Calculated properties

polar o-HfO₂ with 6.25% of the cations replaced by La and 1.56% of the O sites left vacant as compensation, (001) film, 0% biaxial strain, Hf₃₀La₂O₆₃ SQS cell, homogeneous polarization switching via the tetragonal phase by DFT (PBEsol) (remark: not checked against measurements; the tetragonal structure is distorted) -> ferroelectric switching barrier 64.0 meV per formula unit, E_reversed − E_initial (dopants fixed in place) 40.5 meV per formula unit, ½ΔP on switching, c-axis component 47.8 μC cm⁻²
wurtzite-type GaN with lithium substituted on 4.17% and titanium on 8.33% of the cation sites, zero stress, single Ga₄₂Ti₄Li₂N₄₈ SQS, homogeneous polarization switching via the nonpolar h-BN-like phase by HSE06 on r2SCAN+rVV10 geometries (remark: not checked against measurements) -> ferroelectric switching barrier 379.4 meV per formula unit
ZrO₂ (polar orthorhombic, No. 29) doped with Al and V on 3.12% and 3.12% of the cation sites respectively, stress-free, single Zr₃₀AlVO₆₄ special quasirandom structure, lowest-barrier path found without constraints for polarization reversal in 32 formula units by DFT (PBEsol) (remark: not checked against measurements) -> ferroelectric switching barrier 11.2 meV per formula unit
polar o-ZrO₂ with 3.12% of the cations replaced by Zn and 1.56% of the O sites left vacant as compensation, (111) thin film, in-plane biaxial strain 0%, one Zr₃₁ZnO₆₃ quasirandom supercell, homogeneous ferroelectric switching along the Pbcm path in which O²⁻ penetrates the cation planes by HSE06 on r2SCAN+rVV10 geometries (remark: not checked against measurements) -> ferroelectric switching barrier 156.0 meV per formula unit
wurtzite Al0.75Sc0.25N with Mg on 2.08% of the cation sites and Hf on 2.08% of the cation sites, stress-free, one quasi-random Al34Sc12HfMgN48 cell, lowest unconstrained path found for polarization reversal in 48 formula units by HSE06 on r2SCAN+rVV10 geometries (remark: not checked against measurements) -> ferroelectric switching barrier 66.5 meV per formula unit
polar o-HfO₂ with 12.5% of the cations replaced by Cr and 3.12% of the O sites left vacant as compensation, stress-free, single Hf₂₈Cr₄O₆₂ special quasirandom structure, lowest-barrier path found without constraints for polarization reversal in 32 formula units by HSE06 on r2SCAN+rVV10 geometries (remark: not checked against measurements; may not be the barrier out of the starting state; the saddle is unconfirmed; may be too low) -> ferroelectric switching barrier 55.5 meV per formula unit
polar o-ZrO₂ with 3.12% of the cations replaced by Be and 1.56% of the O sites left vacant as compensation, (001) film, -2% biaxial strain, Zr₃₁BeO₆₃ SQS cell, homogeneous polarization switching via the tetragonal phase by DFT (PBEsol) (remark: not checked against measurements) -> ferroelectric switching barrier 18.1 meV per formula unit, E_reversed − E_initial (dopants fixed in place) 3.4 meV per formula unit, ½ΔP on switching, c-axis component 54.6 μC cm⁻²
polar o-HfO₂ with 6.25% of the cations replaced by Er and 1.56% of the O sites left vacant as compensation, (111) thin film, -2% epitaxial strain, one Hf₃₀Er₂O₆₃ SQS supercell, lowest unconstrained path found for ferroelectric switching of 32 f.u. by DFT (PBEsol) (remark: not checked against measurements) -> ferroelectric switching barrier 33.1 meV per formula unit
polar orthorhombic (Pca21) HfO2 with Al on 3.12% of the cation sites and P on 3.12% of the cation sites, stress-free, one quasi-random Hf30AlPO64 cell, uniform polarization reversal with oxygen crossing the cation planes, through Pbcm by r2SCAN+rVV10 (remark: not checked against measurements; a more distorted form of the stress-free polar phase is lower) -> ferroelectric switching barrier 163.4 meV per formula unit, E_reversed − E_initial (dopants fixed in place) -2.7 meV per formula unit, ½ΔP on switching, c-axis component 77.3 μC cm⁻²
wurtzite-type AlN with boron substituted on 16.7% and lutetium on 16.7% of the cation sites, stress-free, single Al₃₂B₈Lu₈N₄₈ special quasirandom structure, lowest-barrier path found without constraints for polarization reversal in 48 formula units by r2SCAN+rVV10 (remark: not checked against measurements) -> ferroelectric switching barrier 38.0 meV per formula unit
wurtzite-type AlN with strontium substituted on 25% and zirconium on 25% of the cation sites, zero stress, single Al₂₄Sr₁₂Zr₁₂N₄₈ SQS, homogeneous polarization switching via the nonpolar h-BN-like phase by r2SCAN+rVV10 (remark: not checked against measurements) -> ferroelectric switching barrier 191.0 meV per formula unit, E_reversed − E_initial (dopants fixed in place) 0.1 meV per formula unit, ½ΔP on switching, c-axis component 95.1 μC cm⁻²
polar orthorhombic (Pca21) Hf0.5Zr0.5O2 with Al on 6.25% of the cation sites and F on 3.12% of the anion sites, stress-free, one quasi-random Hf15Zr15Al2O62F2 cell, lowest unconstrained path found for polarization reversal in 32 formula units by r2SCAN+rVV10 (remark: not checked against measurements) -> ferroelectric switching barrier 45.9 meV per formula unit
wurtzite-type AlN with calcium substituted on 16.7% and titanium on 16.7% of the cation sites, (0001) thin film, +1% epitaxial strain, one Al₃₂Ca₈Ti₈N₄₈ SQS supercell, lowest unconstrained path found for ferroelectric switching of 48 f.u. by HSE06 on r2SCAN+rVV10 geometries (remark: not checked against measurements) -> ferroelectric switching barrier 44.8 meV per formula unit
HfO₂ (polar orthorhombic, No. 29) doped with Sc and Mo on 6.25% and 3.12% of the cation sites respectively, stress-free, single Hf₂₉Sc₂MoO₆₄ special quasirandom structure, lowest-barrier path found without constraints for polarization reversal in 32 formula units by HSE06 on r2SCAN+rVV10 geometries (remark: not checked against measurements) -> ferroelectric switching barrier 68.3 meV per formula unit
polar o-Hf₀.₇₅Zr₀.₂₅O₂ with 6.25% of the cations replaced by Ca and 3.12% of the O sites left vacant as compensation, σ = 0, Hf₂₃Zr₇Ca₂O₆₂ SQS (one configuration), homogeneous P reversal through P4_2/nmc by r2SCAN+rVV10 (remark: not checked against measurements; the tetragonal structure is distorted) -> ferroelectric switching barrier 53.4 meV per formula unit, E_reversed − E_initial (dopants fixed in place) 40.4 meV per formula unit, ½ΔP on switching, c-axis component 44.6 μC cm⁻²
HfO₂ (polar orthorhombic, No. 29) doped with Sr and Mo on 6.25% and 6.25% of the cation sites respectively, no applied stress, one quasirandom Hf₂₈Sr₂Mo₂O₆₄ supercell, single-domain homogeneous reversal, Pbcm-mediated, O crossing from one side of the cation planes to the other by DFT (PBEsol) (remark: not checked against measurements) -> ferroelectric switching barrier 138.1 meV per formula unit, E_reversed − E_initial (dopants fixed in place) 3.2 meV per formula unit, ½ΔP on switching, c-axis component 68.6 μC cm⁻²
wurtzite-type GaN with beryllium substituted on 8.33% and titanium on 8.33% of the cation sites, stress-free, single Ga₄₀Be₄Ti₄N₄₈ special quasirandom structure, lowest-barrier path found without constraints for polarization reversal in 48 formula units by DFT (r2SCAN) (remark: not checked against measurements) -> ferroelectric switching barrier 95.9 meV per formula unit
polar orthorhombic (Pca21) ZrO2 with Sc on 6.25% of the cation sites and V on 6.25% of the cation sites, stress-free, one quasi-random Zr28Sc2V2O64 cell, lowest unconstrained path found for polarization reversal in 32 formula units by DFT (PBEsol) (remark: not checked against measurements) -> ferroelectric switching barrier 8.4 meV per formula unit
polar o-HfO₂ with 6.25% of the cations replaced by Ca and 3.12% of the O sites left vacant as compensation, (001) film, 0% biaxial strain, Hf₃₀Ca₂O₆₂ SQS cell, homogeneous polarization switching via the tetragonal phase by DFT (r2SCAN) (remark: not checked against measurements; the tetragonal structure is distorted) -> ferroelectric switching barrier 59.1 meV per formula unit, E_reversed − E_initial (dopants fixed in place) 40.7 meV per formula unit, ½ΔP on switching, c-axis component 43.2 μC cm⁻²
polar o-ZrO₂ with 6.25% of the cations replaced by Ba and 3.12% of the O sites left vacant as compensation, (111) thin film, in-plane biaxial strain 0%, one Zr₃₀Ba₂O₆₂ quasirandom supercell, homogeneous ferroelectric switching along the Pbcm path in which O²⁻ penetrates the cation planes by DFT (r2SCAN) (remark: not checked against measurements) -> ferroelectric switching barrier 121.5 meV per formula unit, E_reversed − E_initial (dopants fixed in place) 0.1 meV per formula unit, ½ΔP on switching, c-axis component 61.6 μC cm⁻²
wurtzite Zn0.67Mg0.33O with Li on 4.17% of the cation sites and compensating vacancies on 2.08% of the O sites, stress-free, one quasi-random Zn30Mg16Li2O47 cell, uniform polarization reversal through the layered hexagonal structure by HSE06 on r2SCAN+rVV10 geometries (remark: not checked against measurements) -> ferroelectric switching barrier 54.7 meV per formula unit
polar o-HfO₂ with 12.5% of the cations replaced by Al and 3.12% of the O sites left vacant as compensation, (001) thin film, in-plane biaxial strain -2%, one Hf₂₈Al₄O₆₂ quasirandom supercell, homogeneous ferroelectric switching along the Pbcm path in which O²⁻ penetrates the cation planes by HSE06 on r2SCAN+rVV10 geometries (remark: not checked against measurements; a more distorted form of the stress-free polar phase is lower) -> ferroelectric switching barrier 188.1 meV per formula unit
wurtzite AlN with 4.17% Si on the cation sublattice and 4.17% C on the anion sublattice, zero stress, single Al₄₆Si₂C₂N₄₆ SQS, homogeneous polarization switching via the nonpolar h-BN-like phase by DFT (r2SCAN) (remark: not checked against measurements) -> ferroelectric switching barrier 256.2 meV per formula unit, E_reversed − E_initial (dopants fixed in place) 0.9 meV per formula unit, ½ΔP on switching, c-axis component 136.4 μC cm⁻²
HfO₂ (polar orthorhombic, No. 29) doped with Al and Nb on 6.25% and 6.25% of the cation sites respectively, (001) film, -2% biaxial strain, Hf₂₈Al₂Nb₂O₆₄ SQS cell, homogeneous polarization switching via the tetragonal phase by DFT (PBEsol) (remark: not checked against measurements; the tetragonal structure is distorted) -> ferroelectric switching barrier 73.0 meV per formula unit, E_reversed − E_initial (dopants fixed in place) 3.0 meV per formula unit, ½ΔP on switching, c-axis component 57.5 μC cm⁻²